DFT results

* uncovered Mo(110) vs. NH$_{2}$/NH-terminated amorphous Si$_{3}$N$_{4}$ (4.3 and 4.3 per nm² respectively), initial uptake of bis(ethylbenzene)molybdenum after the inhibitor pyridine (100 Pa; a layer with a one-molecule gap in each cell wherever it stays), partial pressure of the precursor: 10 Pa: transition-state theory on r²SCAN+rVV10 (no better than guessing on published processes) (remark: this method missed its lab check on sticking probabilities; first steps on ideal surfaces, not a film's selectivity; one patch of a glass that a learned potential made; the slab has a lower form; this approach missed its lab check on selectivity; uptake on Mo(110) is rough; uptake on Si3N4 is rough) log10 of the Mo(110)/Si$_{3}$N$_{4}$ uptake rate ratio at 150 °C 1.1, log10 of the Mo(110)/Si$_{3}$N$_{4}$ uptake rate ratio at 250 °C 1.0, log10 of the Mo(110)/Si$_{3}$N$_{4}$ uptake rate ratio at 350 °C 1.0